Fe5GeSi4 (space group P-3m1) by r2SCAN meta-GGA → theoretical energy band gap 0.00 eV
rhombohedral MnBe3AlB (space group R3m) by r2SCAN meta-GGA → enthalpy of formation -0.13 eV per atom
triclinic Ba2MoN2 (space group P-1) by r2SCAN meta-GGA → volume 24.2 Å³/atom
tetragonal CoAl2Se4 (space group P-421m) by r2SCAN+rVV10 → magnetization M 0.00 Bohr magnetons per atom